Simulation summary

crystal & symmetry & system & method & result \\
\hline
CaO6PtTe & P312 & at a temperature of 600 K & r2SCAN & median phonon group velocity (heat-carrying modes, κ_max direction) 2.3 km s⁻¹; median heat-carrier lifetime in the most thermally conductive direction 6.9 ps \\
Ag2MgP2S6 & C2/c & at a temperature of 300 K & r2SCAN+rVV10 & median phonon group velocity (heat-carrying modes, κ_max direction) 1.8 km s⁻¹; median heat-carrier lifetime in the most thermally conductive direction 12 ps \\
CuIrF6 & P-1 & at 300 K & r2SCAN & median group velocity of heat-carrying phonons along the direction of lowest thermal conductivity 1.2 km s⁻¹; median phonon scattering time for heat-carrying modes in the direction of poorest heat conduction 6.6 ps \\
BaMg2Sb2 & I4/mmm & at a temperature of 300 K & r2SCAN+rVV10 & median phonon group velocity (heat-carrying modes, κ_max direction) 1.4 km s⁻¹; median heat-carrier lifetime in the most thermally conductive direction 4.0 ps \\
GeMnSe3 & P21/m & at a temperature of 300 K & r2SCAN+rVV10 & median phonon group velocity (heat-carrying modes, κ_max direction) 1.6 km s⁻¹; median heat-carrier lifetime in the most thermally conductive direction 6.6 ps \\
γ′-GaSe & R-3m & at 300 K & r2SCAN+rVV10 & median group velocity of heat-carrying phonons along the direction of lowest thermal conductivity 1.1 km s⁻¹; median phonon scattering time for heat-carrying modes in the direction of poorest heat conduction 94 ps \\
B2BaS4 & Cc & at a temperature of 300 K & r2SCAN & median group velocity of heat-carrying phonons along the direction of lowest thermal conductivity 2.0 km s⁻¹; median phonon scattering time for heat-carrying modes in the direction of poorest heat conduction 9.1 ps \\
MnSbSe4 & C2/m & at 600 K & r2SCAN+rVV10 & median phonon group velocity (heat-carrying modes, κ_max direction) 1.8 km s⁻¹; median heat-carrier lifetime in the most thermally conductive direction 7.6 ps \\
ordered FeTe0.25Se0.75 & Amm2 & at a temperature of 300 K & r2SCAN+rVV10 & median phonon group velocity (heat-carrying modes, κ_max direction) 1.4 km s⁻¹; median heat-carrier lifetime in the most thermally conductive direction 18 ps \\
AsInSe & Pnma & at a temperature of 600 K & r2SCAN+rVV10 & median group velocity of heat-carrying phonons along the direction of lowest thermal conductivity 1.1 km s⁻¹; median phonon scattering time for heat-carrying modes in the direction of poorest heat conduction 17 ps \\
gamma′-V2O5 & Pnma & at 300 K & r2SCAN & median group velocity of heat-carrying phonons along the direction of lowest thermal conductivity 1.4 km s⁻¹; median phonon scattering time for heat-carrying modes in the direction of poorest heat conduction 1.8 ps \\
orthorhombic OPb & - & at a temperature of 300 K & r2SCAN+rVV10 & median group velocity of heat-carrying phonons along the direction of lowest thermal conductivity 1.0 km s⁻¹; median phonon scattering time for heat-carrying modes in the direction of poorest heat conduction 63 ps \\
Sc2Se3 & P21/m & at a temperature of 600 K & r2SCAN+rVV10 & median phonon group velocity (heat-carrying modes, κ_max direction) 1.7 km s⁻¹; median heat-carrier lifetime in the most thermally conductive direction 4.6 ps \\
Ga2Mn3O8 & C2/m & at a temperature of 600 K & r2SCAN+U & median group velocity of heat-carrying phonons along the direction of lowest thermal conductivity 2.5 km s⁻¹; median phonon scattering time for heat-carrying modes in the direction of poorest heat conduction 6.0 ps \\
Nd4S12Si3 & R3c & at a temperature of 300 K & r2SCAN & median group velocity of heat-carrying phonons along the direction of lowest thermal conductivity 0.70 km s⁻¹; median phonon scattering time for heat-carrying modes in the direction of poorest heat conduction 2.3 ps \\
Ga3In2P3S3 & Pmm2 & at a temperature of 300 K & r2SCAN & median group velocity of heat-carrying phonons along the direction of lowest thermal conductivity 1.3 km s⁻¹; median phonon scattering time for heat-carrying modes in the direction of poorest heat conduction 32 ps \\
Te5Zr & Cmcm & at a temperature of 600 K & r2SCAN+rVV10 & median phonon group velocity (heat-carrying modes, κ_max direction) 1.3 km s⁻¹; median heat-carrier lifetime in the most thermally conductive direction 4.0 ps \\
CY2 electride & R-3m & at a temperature of 600 K & r2SCAN+rVV10 & median group velocity of heat-carrying phonons along the direction of lowest thermal conductivity 3.3 km s⁻¹; median phonon scattering time for heat-carrying modes in the direction of poorest heat conduction 32 ps \\
AgPd2S3 & P-3m1 & at a temperature of 300 K & r2SCAN & median group velocity of heat-carrying phonons along the direction of lowest thermal conductivity 1.0 km s⁻¹; median phonon scattering time for heat-carrying modes in the direction of poorest heat conduction 8.6 ps \\
BaSrAs4 & Pm & at 600 K & r2SCAN+rVV10 & median group velocity of heat-carrying phonons along the direction of lowest thermal conductivity 1.3 km s⁻¹; median phonon scattering time for heat-carrying modes in the direction of poorest heat conduction 6.0 ps \\
PdS2 & C2/m & at a temperature of 300 K & r2SCAN+rVV10 & median phonon group velocity (heat-carrying modes, κ_max direction) 2.5 km s⁻¹; median heat-carrier lifetime in the most thermally conductive direction 12 ps \\
CsS8Sc5 & C2/m & at a temperature of 300 K & r2SCAN & median group velocity of heat-carrying phonons along the direction of lowest thermal conductivity 1.7 km s⁻¹; median phonon scattering time for heat-carrying modes in the direction of poorest heat conduction 19 ps \\
F12ORb2Zr3 & R-3m & at a temperature of 300 K & r2SCAN & median phonon group velocity (heat-carrying modes, κ_max direction) 1.6 km s⁻¹; median heat-carrier lifetime in the most thermally conductive direction 4.0 ps \\
PSSe3Y & P-1 & at a temperature of 300 K & r2SCAN+rVV10 & median phonon group velocity (heat-carrying modes, κ_max direction) 1.5 km s⁻¹; median heat-carrier lifetime in the most thermally conductive direction 13 ps \\